Calculated properties

r²SCAN run on Mg2 Mn1 S8 Sc3 (space group #12) finished: formation energy = -1.80 eV per atom